* Ni4Ga2AlSi4P (P-42m): revTPSS magnetization M 0.00 μB/atom